{"compound": "C", "space_group": "Fd-3m", "system": "+3% shear strain between [110] and [001]", "method": "r2SCAN meta-GGA", "calculated minimum vertical band gap [eV]": 5.345, "experiment": "unstrained C (diamond, Fd-3m): smallest direct gap 7.3 eV (Γ25'v to Γ15c)"}
{"compound": "KAgZrF6", "space_group": "P312, No. 149", "system": "pressurized to 5 GPa", "method": "HSE12+SOC", "calculated minimum vertical band gap [eV]": 5.907}
{"compound": "LiHSe", "space_group": "Cc", "system": "+1.6% uniaxial strain along [001], other dimensions held", "method": "HSE06 hybrid DFT", "calculated minimum vertical band gap [eV]": 3.869, "E_strained − E_unstrained [meV atom⁻¹]": 0.471, "axial stress under uniaxial loading (tensile positive) [GPa]": 0.505}
{"compound": "β-germanium nitride", "system": "shear strain of +2.4% between the [1-100] and [11-20] directions", "method": "r2SCAN meta-GGA", "calculated minimum vertical band gap [eV]": 2.653}